r2SCAN+rVV10 predicts that Y2Se in P-3m1 has an ε2 at 3 eV excluding the intraband (Drude) term of 7.7 and an ε2 at 5 eV excluding the intraband (Drude) term of 6.8.

r2SCAN+rVV10 gives TiSbSe3 in Pnma a partial DOS of Ti 3d states at EF per eV and Ti atom of 0.45, a partial DOS of Sb 5s states at EF per eV and Sb atom of 0.002, a partial DOS of Sb 5p states at EF per eV and Sb atom of 0.041 and a partial DOS of Se 4p states at EF per eV and Se atom of 0.022.